According to DFT (PBE), CaAu3 in Pm-3m has a total magnetic moment per atom of 0.00 μB per atom.